At the DD-PBE0 on HSE06 geometries level, Si on Al's site next to Ti on Al's site in wurtzite AlN [P63mc] (charge +1, spin 1/2, about C1 symmetry, nucleus: Al with 4 N at 1.87 to 1.95 Å, 3.17 Å from the atom with the most spin) (remark: the sign means little, as η is near 1) shows a ²⁷Al nuclear quadrupole coupling constant (NQCC) of 4.20 MHz.